Computed values

At the PBEsol level, orthorhombic ScZr2In3 (100) (Cmmm) (slab thickness = 6.6 Å) shows a work function of 3.86 eV.
According to rev-vdW-DF2, a (001) film of MoNiB2 (about 13 Å thick (on the ordered crystal's own axes)) has a work function of 4.86 eV.
According to r2SCAN, cubic V2MoFe (Fm-3m) has a density of states within about 0.2 eV of the Fermi level of 0.391 states/eV per atom.
At the HSE06 level, IrNi2 (I4/mmm) shows a density of states within about 0.2 eV of the Fermi level of 0.915 states/eV per atom and a mean Fermi velocity of 4.849 10⁵ m/s.